When SrCm2O4 (Cmcm) is calculated with r2SCAN meta-GGA, the mean electron mass is 0.80 electron masses.
When K4VCl6 (P4/mnc) is calculated with r²SCAN+U+rVV10, the mean electron mass is 31.00 electron masses.
When CsPuSe2 (R-3m) is calculated with r²SCAN+rVV10, the mean electron mass is 9.80 electron masses.
We ran r2SCAN meta-GGA on KNaTlF5 (C2/c) and found that its mean electron mass is 0.86 electron masses.
We ran r²SCAN+U on RbLaMnWO6 (P21) and found that its mean electron mass is 2.40 electron masses.
We ran r2SCAN meta-GGA on CaBi6V4O20 (P-1) and found that its mean electron mass is 3.40 electron masses.
When Al3BC3 (P63cm) is calculated with r2SCAN meta-GGA, the mean electron mass is 0.70 electron masses.
When AgAu2PS4 (I222) is calculated with r²SCAN+rVV10, the mean electron mass is 0.57 electron masses.
When AcScO2Se (P4mm) is calculated with r2SCAN meta-GGA, the mean electron mass is 0.76 electron masses.
We ran r²SCAN+rVV10 on Tl3PmSb2S6 (C2/m) and found that its mean electron mass is 0.23 electron masses.
When Sr3Ac2UP6 (C2/m) is calculated with r²SCAN+rVV10, the mean electron mass is 14.00 electron masses.
When SiO2 (C2221) is calculated with r2SCAN meta-GGA, the mean electron mass is 0.56 electron masses. In the lab, SiO2 (amorphous) shows an electron mass of 0.5 m_e (film, tunnelling effective mass, thermally grown thin oxide, Fowler-Nordheim tunnelling).